Computed values

DFT (PBEsol) gives LiCuSnTe3 (P21/m) a mean distance from the Li site to its 6 nearest neighbours of 2.992 Å.